Simulation summary

r2SCAN meta-GGA run on Y3AgAl3Sn2 [P-62m] finished: quadrupole coupling size (Al) = 3.47 MHz, highest NQR line (Al) = 0.951 MHz, field gradient Vzz (Sn) = -14.6 ×10²¹ V/m², field gradient's asymmetry (Sn) = 0.00